Simulation summary

We ran rev-vdW-DF2 on the band of the C-C stretch of CH bonded to two C and Ru (the lower in wavenumber of 2 such; one mode per cell) at the reacting site after the step O-H* + RuCp2 → O-Ru(C5H5)* + CpH on α-cristobalite SiO₂(101) surface with 4.9 single silanol groups per nm² (slab model with a cell area of 1.6 nm²) (remark: such values missed their lab check in r2SCAN+rVV10; the product may have lower forms) and found that its harmonic vibrational wavenumber ν̃ is 1095 cm⁻¹.